{"compound": "La₃GeN", "space_group": "P4/mbm", "method": "r2SCAN+rVV10", "net magnetic moment [μB per atom]": 0.18}